DFT results

1. cesium osmium oxide Cs2Os2O9 (Cm, no. 8): r2SCAN formation energy per atom -1.31 eV/atom
2. RhO(OH) (Pmn21), no spin: optB86b-vdW formation energy per atom -0.98 eV/atom
3. Fe-Co-Be compound FeCo2Be (P4/mmm, no. 123): r2SCAN formation energy per atom -0.16 eV/atom
4. Mn5P2Te2 (P-3m1): HSE06 formation energy per atom -0.63 eV/atom
5. TaLa2SbO8 (P2, no. 3): HSE06 formation energy per atom -2.87 eV/atom
6. Ir-Bi compound IrBi2 (P21/c, no. 14): PBE formation energy per atom -0.01 eV/atom
7. LiLuO2 (R-3m): PBE formation energy per atom -2.84 eV/atom
8. LaZnSi (I41md): PBE formation energy per atom -0.63 eV/atom